Simulation summary

Formula & Space group & System & Theory & Polarization extinction ratio (PER) of the wire grid at 193 nm [dB] & 193 nm transmittance as a wire-grid polarizer [%] \\
\hline
tetragonal Ta$_3$Te$_2$ & I4/mmm, #139 & - & Meep, on r2SCAN+rVV10 & 20.6 & 35 \\
orthorhombic SrV$_2$O$_5$ & Pmmn, #59 & - & Meep, on r2SCAN with the gap of HSE06 & 4.5 & 70 \\
ErCr4Al8 & I4/mmm & - & Meep, on r2SCAN & 17.5 & 34 \\
tetragonal Sr$_3$SiO$_5$ & I4/mcm, #140 & - & Meep, on r2SCAN with the gap of HSE06 & 1.6 & 88 \\
cubic Ti$_3$Zn$_2$O & P4$_1$32, #213 & - & Meep, on r2SCAN & 12.9 & 26 \\
weberite-type Ba$_2$U$_2$O$_7$ & - & gap: own, wavelength: 193, period: 100, width: 30, height: 150 & Meep, on r2SCAN & 30.7 & 31 \\
chalcopyrite MgSiP2 & I-42d & gap: G0W0, wavelength: 193, period: 100, width: 30, height: 150 & Meep, on r2SCAN with the gap of G0W0 from r2SCAN & 26.1 & 34 \\
rhombohedral NaSb$_2$Te$_4$ & R$\bar{3}$m, #166 & - & Meep, on r2SCAN+rVV10 & 4.5 & 17 \\
orthorhombic TlCuHfS$_3$ & Cmcm, #63 & - & Meep, on r2SCAN with the gap of HSE06 & 29.3 & 27 \\
rhombohedral Ba$_3$Cr$_2$O$_8$ & R$\bar{3}$m, #166 & gap: own, wavelength: 193, period: 100, width: 30, height: 150 & Meep, on r2SCAN & 28.9 & 31 \\
monoclinic La$_3$Pt$_8$Ga$_3$ & C2/m, #12 & gap: HSE06, wavelength: 193, period: 40, width: 12, height: 150 & Meep, on r2SCAN & 30.4 & 49 \\
cubic La$_3$GdO & Pm$\bar{3}$m, #221 & - & Meep, on r2SCAN+rVV10 & 6.8 & 20 \\
rhombohedral Ta$_7$Fe$_6$ & R$\bar{3}$m, #166 & - & Meep, on r2SCAN & 19.0 & 33 \\
cubic As$_5$Se$_8$ & F$\bar{4}$3m, #216 & - & Meep, on r2SCAN+rVV10 & 10.6 & 27 \\
orthorhombic Ba$_3$IrO$_5$ & Immm, #71 & - & Meep, on r2SCAN & 38.3 & 21 \\
Co3Al4 & R-3m & - & Meep, on r2SCAN & 23.6 & 31 \\
tetragonal Na$_2$Ga$_7$Ge & P$\bar{4}$m2, #115 & - & Meep, on r2SCAN & 5.5 & 27 \\
PtCdBi & F-43m & - & Meep, on r2SCAN+rVV10 & 13.2 & 28 \\
tetragonal SrIr$_2$Sn$_2$ & P4/nmm, #129 & - & Meep, on r2SCAN+rVV10 & 26.2 & 28 \\
langasite-type Ca$_3$Ga$_3$TaSi$_2$O$_{14}$ & - & - & Meep, on r2SCAN with the gap of HSE06 & 5.8 & 69 \\
Sb2AsS2 & C2/m & - & Meep, on r2SCAN+rVV10 with the gap of HSE06 & 16.6 & 32 \\
AlV3O9 & C2/c & - & Meep, on r2SCAN+rVV10 with the gap of HSE06 & 23.7 & 29 \\
triclinic Rb$_2$Te$_3$O$_7$ & P$\bar{1}$, #2 & - & Meep, on r2SCAN with the gap of HSE06 & 31.2 & 31 \\
tetragonal Sr$_3$Ga$_2$O$_6$ & I4/mmm, #139 & - & Meep, on r2SCAN with the gap of HSE06 & 8.1 & 61 \\
orthorhombic PdCu$_4$ & Cmmm, #65 & - & Meep, on r2SCAN & 11.1 & 24 \\
YCu3O2(SeO3)2Cl & Pmmn & - & Meep, on r2SCAN+U with the gap of HSE06 & 12.5 & 49 \\
cubic Sb$_3$TeSe$_3$ & I$\bar{4}$3m, #217 & - & Meep, on r2SCAN+rVV10 & 7.8 & 21 \\
rhombohedral K$_2$Mn$_3$(HPO$_3$)$_4$ & R$\bar{3}$m, #166 & - & Meep, on r2SCAN+U with the gap of HSE06 & 0.5 & 93 \\
monoclinic Cu$_3$AsSe$_3$S & Cm, #8 & - & Meep, on r2SCAN & 29.5 & 27 \\
tetragonal In$_2$GaSn & P4/mmm, #123 & - & Meep, on r2SCAN+rVV10 & 0.8 & 33 \\
orthorhombic Hf$_4$CoN$_2$ & Cmcm, #63 & - & Meep, on r2SCAN & 26.6 & 28 \\
monoclinic Na$_2$Er$_2$B$_2$SeO$_{10}$ & P2$_1$/c, #14 & - & Meep, on r2SCAN with the gap of HSE06 & 3.5 & 76 \\